When an isolated neutral K–Re atom pair (lowest electronic state found, relative to the separated-atom limit) is calculated with scalar-relativistic ωB97M-V (remark: not checked against measurements; lacks spin-orbit coupling, which matters here), the interaction energy (2.8 Å apart) is 0.096 eV.
When gaseous CrS3 (name: chromium trisulfide) is calculated with r²SCAN-D4//ωB97X-D3(BJ) (remark: not checked against measurements; not a one-electron transition, so may not be a spectrum's first strong band), the vertical electron affinity is 3.47 eV and the anion vertical detachment energy is 3.60 eV.
We ran HSE06 on r²SCAN geometries on an O atom (bonded to 1 In and 2 Ga; 3.61 Å from the defect) at an O vacancy holding one H (charge +1; as H on metal; the missing O was bonded to 2 In and 1 Zn; nearest metals In at 2.0 Å, In at 2.1 Å, Zn at 2.2 Å, Zn at 3.1 Å and Ga at 3.2 Å) in InGaZnO4 in a low-density amorphous state at 5.24 g/cm³ (remark: such values missed their lab check; a learned potential made the glass) and found that its quadrupole coupling C_Q of ¹⁷O is 3.85 MHz.
When an adlayer of NH2 on the Si termination of Mo3Si(110) (surface cell area 1.35 nm²) is calculated with r²SCAN+rVV10//rev-vdW-DF2 (remark: not checked against measurements; the surface itself rearranges), the mean formation energy per adsorbate (11.8 per nm², against NH3(g) and H2(g)) is -0.40 eV and the mean formation energy per adsorbate (14.8 per nm², against NH3(g) and H2(g)) is -0.14 eV.